Computed values

Sr6CaMg5 (space group Cmmm), Sr 3d core level, reference: strontium, in space group 225; r2SCAN meta-GGA; binding energy from the Fermi level: 133.55 eV; binding energy shift: -0.65 eV; initial state part of the shift: -0.60 eV; screening part of the shift: -0.05 eV
Pt$_{12}$Si$_{5}$ (space group I4/m), Pt 4f core level, reference: platinum, in space group 225; r2SCAN meta-GGA; binding energy from the Fermi level: 71.83 eV; binding energy shift: 0.76 eV; initial state part of the shift: 0.16 eV; screening part of the shift: 0.60 eV
Ti$_{4}$GeSi$_{3}$ (space group P2$_{1}$/m), Si 2p core level, reference: silicon, in space group 227; r2SCAN meta-GGA; binding energy from the Fermi level: 98.70 eV; binding energy shift: -0.09 eV; initial state part of the shift: 0.16 eV; screening part of the shift: -0.25 eV
L10 PtCo (space group P4/mmm), Pt 4f core level, reference: platinum, in space group 225; r2SCAN meta-GGA; binding energy from the Fermi level: 71.68 eV; binding energy shift: 0.61 eV; initial state part of the shift: 0.15 eV; screening part of the shift: 0.46 eV
Ti3P-type Ta$_{3}$Si, Si 2p core level, reference: silicon, in space group 227; r2SCAN meta-GGA; binding energy from the Fermi level: 98.28 eV; binding energy shift: -0.51 eV; initial state part of the shift: -0.39 eV; screening part of the shift: -0.11 eV
CdLiNa$_{6}$ (space group C2/m), Cd 3d5/2 core level; HSE06 hybrid DFT; binding energy from the Fermi level: 402.48 eV
NbS (space group P-6m2), S 2p core level, reference: 2H-TaS2, in space group 194; r2SCAN meta-GGA; binding energy from the Fermi level: 163.71 eV; binding energy shift: 2.90 eV; initial state part of the shift: 2.78 eV; screening part of the shift: 0.12 eV
Cu$_{4}$Hf$_{3}$Si$_{2}$ (space group P$\bar{6}$2m), Si 2p core level, reference: silicon, in space group 227; r2SCAN meta-GGA; binding energy from the Fermi level: 98.42 eV; binding energy shift: -0.37 eV; initial state part of the shift: -0.12 eV; screening part of the shift: -0.25 eV
hexagonal Mn3Ge (space group P63/mmc), Mn 2p core level, reference: ferromagnetic MnP, in space group 62; r2SCAN meta-GGA; binding energy from the Fermi level: 638.58 eV; binding energy shift: -0.12 eV; initial state part of the shift: -0.24 eV; screening part of the shift: 0.13 eV
Co$_{12}$ScB$_{6}$ (space group R$\bar{3}$m), B 1s core level, reference: ZrB2, in space group 191; r2SCAN meta-GGA; binding energy from the Fermi level: 187.37 eV; binding energy shift: -0.53 eV; initial state part of the shift: -0.25 eV; screening part of the shift: -0.28 eV
MoSr$_{2}$O$_{4}$ (space group Immm), Mo 3d5/2 core level; r2SCAN+U; binding energy from the Fermi level: 228.98 eV
inverse Heusler CoFe$_{2}$Ge, Ge 3d core level, reference: germanium, in space group 227; r2SCAN meta-GGA; binding energy from the Fermi level: 28.89 eV; binding energy shift: -0.47 eV; initial state part of the shift: -0.14 eV; screening part of the shift: -0.32 eV
Sc$_{2}$Sr$_{2}$Si$_{2}$O (space group I4/mmm), Sr 3d5/2 core level; HSE06 hybrid DFT (remark: The crystal has few states at the Fermi level, so the lifted electron may raise that level in the supercell, and the energy with it. In r2SCAN such crystals' lines lay up to 0.8 eV above those with the electron taken out); binding energy from the Fermi level: 132.36 eV
Cu3Sn3S8 (space group R-3m), S 2p core level, reference: 2H-TaS2, in space group 194; r2SCAN meta-GGA; binding energy from the Fermi level: 161.28 eV; binding energy shift: 0.47 eV; initial state part of the shift: 0.57 eV; screening part of the shift: -0.10 eV
Al$_{9}$Ca$_{2}$Ba (space group R$\bar{3}$m), Al 2p core level, reference: aluminium, in space group 225; r2SCAN meta-GGA; binding energy from the Fermi level: 72.32 eV; binding energy shift: -0.38 eV; initial state part of the shift: -0.32 eV; screening part of the shift: -0.06 eV
AlMnFe$_{2}$ (space group I4mm), Mn 2p core level, reference: ferromagnetic MnP, in space group 62; r2SCAN meta-GGA; binding energy from the Fermi level: 638.55 eV; binding energy shift: -0.15 eV; initial state part of the shift: -0.50 eV; screening part of the shift: 0.35 eV
W$_{7}$Ti (space group Im$\bar{3}$m), Ti 2p3/2 core level; HSE06 hybrid DFT; binding energy from the Fermi level: 453.25 eV
Sc6Cu2O (space group P21/c), O 1s core level, reference: IrO2, in space group 136; r2SCAN meta-GGA; binding energy from the Fermi level: 531.59 eV; binding energy shift: 1.59 eV; initial state part of the shift: 0.88 eV; screening part of the shift: 0.72 eV
Al$_{20}$Ti$_{2}$Y (space group Fd$\bar{3}$m), Al 2p core level, reference: aluminium, in space group 225; r2SCAN meta-GGA; binding energy from the Fermi level: 72.54 eV; binding energy shift: -0.16 eV; initial state part of the shift: -0.18 eV; screening part of the shift: 0.02 eV
CoMo$_{2}$B$_{2}$ (space group Immm), Mo 3d core level, reference: molybdenum, in space group 229; r2SCAN meta-GGA; binding energy from the Fermi level: 227.97 eV; binding energy shift: 0.07 eV; initial state part of the shift: 0.14 eV; screening part of the shift: -0.07 eV
rock-salt ZrN (space group Fm-3m), Zr 3d core level, reference: zirconium, in space group 194; r2SCAN meta-GGA; binding energy from the Fermi level: 179.77 eV; binding energy shift: 0.97 eV; initial state part of the shift: 0.84 eV; screening part of the shift: 0.12 eV
ε-Cu$_{15}$Si$_{4}$, Si 2p core level, reference: silicon, in space group 227; r2SCAN meta-GGA; binding energy from the Fermi level: 99.51 eV; binding energy shift: 0.72 eV; initial state part of the shift: 1.07 eV; screening part of the shift: -0.35 eV
D022 Ga$_{3}$Hf, Ga 2p core level, reference: gallium, in space group 64; r2SCAN meta-GGA; binding energy from the Fermi level: 1116.23 eV; binding energy shift: -0.17 eV; initial state part of the shift: -0.28 eV; screening part of the shift: 0.11 eV
1T-PtSe2 (space group P-3m1), Pt 4f7/2 core level; HSE06 hybrid DFT; binding energy from the Fermi level: 72.05 eV
Y$_{2}$C electride (space group R$\bar{3}$m), Y 3d core level, reference: yttrium, in space group 194; r2SCAN meta-GGA; binding energy from the Fermi level: 155.53 eV; binding energy shift: -0.27 eV; initial state part of the shift: -0.66 eV; screening part of the shift: 0.39 eV
Pd$_{2}$Ti (space group I4/mmm), Pd 3d core level, reference: palladium, in space group 225; r2SCAN meta-GGA; binding energy from the Fermi level: 336.20 eV; binding energy shift: 1.12 eV; initial state part of the shift: 0.58 eV; screening part of the shift: 0.54 eV
Zr3O (space group R-3c), O 1s core level; HSE06 hybrid DFT; binding energy from the Fermi level: 531.18 eV
epsilon-InAu$_{3}$, Au 4f core level, reference: gold, in space group 225; r2SCAN meta-GGA; binding energy from the Fermi level: 84.31 eV; binding energy shift: 0.31 eV; initial state part of the shift: 0.23 eV; screening part of the shift: 0.08 eV
alpha-Nb$_{2}$C (space group Pnma), Nb 3d core level, reference: niobium, in space group 229; r2SCAN meta-GGA; binding energy from the Fermi level: 203.11 eV; binding energy shift: 0.81 eV; initial state part of the shift: 0.65 eV; screening part of the shift: 0.16 eV
Co$_{2}$Sc (space group Fd$\bar{3}$m), Sc 2p core level, reference: scandium, in space group 194; r2SCAN meta-GGA; binding energy from the Fermi level: 398.26 eV; binding energy shift: -0.04 eV; initial state part of the shift: -0.37 eV; screening part of the shift: 0.33 eV
In$_{3}$Hg$_{8}$Li$_{2}$ (space group Cmmm), In 3d core level, reference: indium, in space group 139; r2SCAN meta-GGA; binding energy from the Fermi level: 443.98 eV; binding energy shift: 0.08 eV; initial state part of the shift: 0.07 eV; screening part of the shift: 0.01 eV
Sc$_{3}$Se$_{3}$S (space group I4$_{1}$32), S 2p3/2 core level; HSE06 hybrid DFT; binding energy from the Fermi level: 162.91 eV